DFT (PBEsol) gives the cubic ScAuCuGa(110) surface (No. 216) (4.5 Å thick film) a specific surface energy of 1.31 J/m². vdW-DF-cx predicts that trigonal TiPt$_2$Se$_3$Te$_3$ (No. 156) has a DOS within ~0.4 eV of E$_F$ of 0.488 states/eV per atom, a spin polarisation in the vicinity of the Fermi level of 24.12 % and a largest atomic spin magnetic moment of 0.366 μB. DFT (PBEsol) gives TaNb3Co2Si4 (C2) (remark: doubtful: it relaxed to a cell whose proportions differ from the given one's by over 8%) a computed band gap of 0.00 eV. PET-OMat-S (machine-learned potential) predicts that orthorhombic Ta$_5$Co (No. 65) has a G$_H$ of 49.62 GPa, a polycrystalline Young's modulus (Hill) of 137.0 GPa, a Poisson's ratio (Voigt–Reuss–Hill average) of 0.381, a longitudinal wave velocity of the polycrystalline aggregate of 4.047 km/s, a speed of sound (shear waves, polycrystal) of 1.777 km/s and a Debye temperature derived from elastic moduli of 232.4 K.